We ran DD-r²SCAN on a rhodium-on-hafnium substitution in baddeleyite-type hafnia (total spin moment of 2 μB in the +1 charge state and 1 μB in the 0 charge state) (remark: the spin is unsure; such values missed their lab check) and found that its vertical emission energy if radiative (electron capture at charge +1) is 4.44 eV and its vertical photoionization energy (electron release from charge 0) is 6.11 eV. When gallium at a substitutional site complexed with a carbon interstitial defect in silicon (overall spin moment 1 μB when the defect charge is 0, 0 μB when it is -1, metastable arrangement when it is 0) is calculated with HISS (remark: such values missed their lab check), the vertical emission energy if radiative (electron capture at charge 0) is 0.39 eV, the vertical photoionization energy (electron release from charge -1) is 0.67 eV, the vertical emission energy if radiative (hole capture at charge -1) is 0.76 eV and the vertical photoionization energy (hole release from charge 0) is 1.03 eV. We ran DD-r²SCAN on a calcium-on-silicon substitution in 4H-silicon carbide (P6₃mc) (at the k site of Si, total magnetic moment 1 μ_B for q = +1 and 2 μ_B for q = 0) (remark: the spin is unsure; may be a broken-symmetry spin state; such values missed their lab check) and found that its vertical emission energy if radiative (electron capture at charge +1) is 2.41 eV, its vertical photoionization energy (electron release from charge 0) is 3.15 eV, its vertical emission energy if radiative (hole capture at charge 0) is 0.35 eV and its vertical photoionization energy (hole release from charge +1) is 1.09 eV. When a copper-on-hafnium substitution in HZO (Pc) (total spin moment of 2 μB in the -1 charge state and 1 μB in the -2 charge state) is calculated with r²SCAN (remark: such energies were too low in their lab check), the vertical emission energy if radiative (electron capture at charge -1) is 2.33 eV and the vertical photoionization energy (electron release from charge -2) is 4.03 eV. When a boron monovacancy in c-boron arsenide (total spin moment of 2 μB in the -1 charge state and 1 μB in the -2 charge state) is calculated with HSE (remark: the spin is unsure; such energies were too low in their lab check), the vertical emission energy if radiative (electron capture at charge -1) is 0.55 eV, the vertical photoionization energy (electron release from charge -2) is 0.81 eV, the vertical emission energy if radiative (hole capture at charge -2) is 1.02 eV and the vertical photoionization energy (hole release from charge -1) is 1.28 eV. When Ca on Ga's site in wurtzite GaN (P63mc) (net spin 1 μB at charge 0 and 0 μB at charge -1) is calculated with HSE (remark: such energies were too low in their lab check), the vertical emission energy if radiative (electron capture at charge 0) is 2.09 eV and the vertical photoionization energy (hole release from charge 0) is 1.12 eV. We ran r²SCAN on a molybdenum-on-zirconium substitution in monoclinic zirconium dioxide (total spin moment of 2 μB in the 0 charge state and 3 μB in the -1 charge state) (remark: the host also self-traps holes; such energies were too low in their lab check) and found that its vertical emission energy if radiative (hole capture at charge -1) is 2.08 eV. When a zinc interstitial defect in germanium (total spin moment of 1 μB in the +1 charge state and 0 μB in the 0 charge state) is calculated with DD-r²SCAN (remark: such values missed their lab check), the vertical emission energy if radiative (electron capture at charge +1) is 0.33 eV, the vertical photoionization energy (electron release from charge 0) is 0.35 eV, the vertical emission energy if radiative (hole capture at charge 0) is 0.35 eV and the vertical photoionization energy (hole release from charge +1) is 0.37 eV. When P on O's site in α-Al2O3 (R-3c) (net spin 1 μB at charge +4 and 0 μB at charge +3) is calculated with r²SCAN (remark: it has rearranged away from the named sites; an unsure charge correction; such energies were too low in their lab check), the vertical emission energy if radiative (electron capture at charge +4) is 3.17 eV, the vertical photoionization energy (electron release from charge +3) is 6.53 eV, the vertical emission energy if radiative (hole capture at charge +3) is 0.62 eV and the vertical photoionization energy (hole release from charge +4) is 3.98 eV. When an oxygen interstitial in alpha-quartz silicon dioxide (overall spin moment 1 μB when the defect charge is -1, 0 μB when it is -2, metastable arrangement when it is -2) is calculated with DD-r²SCAN (remark: such values missed their lab check), the vertical emission energy if radiative (electron capture at charge -1) is 1.78 eV, the vertical photoionization energy (electron release from charge -2) is 6.45 eV, the vertical emission energy if radiative (hole capture at charge -2) is 4.13 eV and the vertical photoionization energy (hole release from charge -1) is 8.80 eV. When a niobium-on-silicon substitution in β-silicon nitride (total spin moment of 1 μB in the 0 charge state and 2 μB in the -1 charge state) is calculated with r²SCAN (remark: such energies were too low in their lab check), the vertical emission energy if radiative (electron capture at charge 0) is 0.86 eV, the vertical photoionization energy (electron release from charge -1) is 2.44 eV, the vertical emission energy if radiative (hole capture at charge -1) is 2.55 eV and the vertical photoionization energy (hole release from charge 0) is 4.12 eV. When nitrogen on the aluminum site in aluminum nitride (total spin moment of 1 μB in the +1 charge state and 0 μB in the 0 charge state) is calculated with HISS (remark: such values missed their lab check), the vertical emission energy if radiative (electron capture at charge +1) is 2.92 eV, the vertical photoionization energy (electron release from charge 0) is 5.61 eV, the vertical emission energy if radiative (hole capture at charge 0) is 1.00 eV and the vertical photoionization energy (hole release from charge +1) is 3.70 eV.